First-principles data

Q: What does DFT-HSE06 give for ScZr5Ru4 (space group P4/mmm)?
A: The computed VBM–CBM gap is 0.00 eV.

Task: estimate the SOGGA result for the Y_La defect (20-fold site) in La3Pt8Ni (space group R-3m) (substituted fraction x = 1/12).
Answer: electronic DOS in a window of about ±0.4 eV centered on the Fermi energy 0.696 states/eV per atom

Q: What does DFT-r2SCAN give for the neutral V_Si defect (site 6 of 6) in ordered Ge2.5Si4.5C (space group Pmm2) (supercell of 32 atoms)?
A: The average outward displacement of the defect's nearest neighbors is -0.166 angstrom and the maximum displacement of a host atom from its unrelaxed position is 0.217 angstrom.

Task: estimate the MEAM (force field) result for a Pt5Cu(110) slab (space group C2/m) (film 5.3 angstroms in thickness).
Answer: surface formation energy 2.03 J/m²

Q: What does DFT-r2SCAN give for SrPt2CuGa (space group I-4m2)?
A: The length of lattice vector a is 4.216 angstrom and the c is 10.90 angstrom.

Q: What does DFT-HSE06 give for a KRh2As2(101) slab (space group I4/mmm) (film 11.4 angstroms in thickness)?
A: The work function φ is 4.33 eV.

Q: What does HSE06+D3(BJ) give for the Ge_Sb defect in tetradymite-type Sb2SeTe2 (substituted fraction x = 1/14) (remark: doubtful: it includes the strain energy of another functional's geometry)?
A: The ΔE_sub is 0.40 eV.

Task: estimate the DFT-PBEsol result for the (110) surface of Ba2HoNbO6 (space group Fm-3m) (11.9 Å film).
Answer: maximum atom-resolved spin moment 3.850 Bohr magnetons

Q: What does DFT-HSE06 give for an YZnNiGe2(100) slab (space group I-4m2) (film 4.0 angstroms in thickness) (remark: doubtful)?
A: The electronic DOS in a window of about ±0.2 eV centered on the Fermi energy is 0.199 states/eV per atom.

Q: What does DFT-r2SCAN give for a 2D slab of SbGaTe3 (space group P21/m) (1 layer thick)?
A: The E_vac − E_VBM is 4.90 eV.

Task: estimate the DFT-r2SCAN result for La8PdSn2 (space group C2/m) (remark: doubtful: it relaxed to a cell whose proportions differ from the given one's by over 8%).
Answer: Θ_D (elastic) 142.4 K

Task: estimate the r2SCAN+rVV10 result for BaCa2MgSe4 (space group Cmcm).
Answer: E_f -2.09 eV/atom